Simulation summary

crystal	system	method	remark	result
interstitial H near the Si4O5N2/Si(001) interface	0.9 Å into the Si from interface 1, bonded to 1 N at charge +1, bonded to 1 Si at charge -1	HISS	one site in one model; a metastable level in HSE06; a lower state of another sort isn't counted; the same calculation in HSE06 missed its lab check	energy of the 0/-1 charge transition level above the valence-band maximum of silicon 0.54 eV
nitrogen vacancy near the interface of silicon (111) with Si3N4	4.2 Å into the amorphous Si3N4 from interface 2, at a site bonded to 3 Si	DFT-r2SCAN	one site in one model; includes a wider rearrangement of the stack; not converged with the cell's size; the same calculation in HSE06 missed its lab check	energy of the +1/0 charge transition level above the valence-band maximum of silicon 0.40 eV
interstitial H near the SiO2/Si(110) interface	3.4 Å into the Si from interface 2, bonded to 2 Si at charge +1, bonded to 1 Si at charge -1	HISS	one site in one model; its depth differs with its charge; the same calculation in HSE06 missed its lab check	energy of the +1/-1 charge transition level above the valence-band maximum of silicon 1.17 eV
an O vacancy near the interface of HfO2/SiO2 on Si(001)	4.5 Å into the amorphous HfO2 from interface 2, the first interface of SiO2 with HfO2, at a site bonded to 3 Hf	HISS	one site in one model; one charge is only metastable; the glass itself may hold the carrier; a nearby site is lower; a lower state of another sort isn't counted; not converged with the cell's size; a lower structure may be missing; the same calculation in HSE06 missed its lab check	energy of the +2/+1 charge transition level above the valence-band maximum of silicon 1.87 eV
interstitial H near the Al2O3/Si(001) interface	7.9 Å into the Si from interface 2, the lower (001) face of Si against Al2O3, bonded to 2 Si at charge +1, bonded to 1 Si at charge -1	DFT-HSE06	one site in one model; a metastable level; this method missed its lab check	energy of the +1/0 charge transition level above the valence-band maximum of silicon 0.82 eV; EC − Et (+1/0, Si) 0.31 eV; thermodynamic transition level ε(+1/0) relative to the valence band maximum of amorphous Al2O3 4.22 eV; EC − Et (+1/0, a-Al2O3) 1.22 eV; energy of the 0/-1 charge transition level above the valence-band maximum of silicon 0.72 eV; EC − Et (0/-1, Si) 0.41 eV
interstitial H near the HfO2/Si(001) interface	0.9 Å into the Si from interface 1, the upper (001) face of Si against HfO2, bonded to 1 O at charge +1, bonded to 1 Si at charge -1	DFT-r2SCAN	one site in one model; one charge is only metastable; the same calculation in HSE06 missed its lab check	energy of the 0/-1 charge transition level above the valence-band maximum of silicon -0.40 eV
a Si dangling bond (backed by three Si) near the interface of Si2N2O on Si(001)	1.0 Å into the Si from interface 2	DFT-r2SCAN	one site in one model; the same calculation in HSE06 failed its lab check	energy of the 0/-1 charge transition level above the valence-band maximum of silicon 0.67 eV
Si vacancy near the interface of pseudomorphic Si0.75Ge0.25 on Si(001)	0.7 Å into the Si0.75Ge0.25 from interface 1, at a site bonded to 1 Ge + 3 Si	DFT-HSE06	one site in one model; one charge is only metastable; this method missed its lab check	energy of the +1/0 charge transition level above the valence-band maximum of silicon 0.13 eV; EC − Et (+1/0, Si) 1.00 eV
an O vacancy near the interface of Hf0.5Zr0.5O2/SiO2 on Si(001)	0.9 Å into the amorphous Hf0.5Zr0.5O2 from interface 3, the second interface of SiO2 with Hf0.5Zr0.5O2, at a site bonded to 1 Si + 2 Zr	TASK	one site in one model; the glass itself may hold the carrier; includes a wider rearrangement of the stack; not converged with the cell's size; a lower structure may be missing; the same calculation in HSE06 missed its lab check	energy of the +2/0 charge transition level above the valence-band maximum of silicon 0.46 eV